silver thioarsenate in Pmn2₁, no. 31, Cr-on-Ag substitution (Cr_Ag) (site 2 of 2), sublattice concentration 1/12 / PBEsol (remark: doubtful) / calculated widest DOS gap near the Fermi level EF 0.227 eV
PbFCl-type calcium hydride chloride in P4/nmm, no. 129, neutral missing Ca atom (v_Ca), calculated in a cell of 48 atoms / r2SCAN+D4 / calculated widest DOS gap near the Fermi level EF 3.667 eV / calculated occupied-unoccupied gap 0.000 eV